## monoclinic SnSiGeSe6 (space group C2)
HSE06 results
mean nearest-neighbour (NN) distance of germanium for a coordination number of 4: 2.372 angstrom
mean nearest-neighbour (NN) distance of silicon for a coordination number of 4: 2.278 angstrom

## Ga5P2As2Sb (space group C2), (100) surface, 8.9 Å film
LDA results
remark: doubtful: it includes the strain energy of another functional's geometry
E_surf: 1.07 J/m2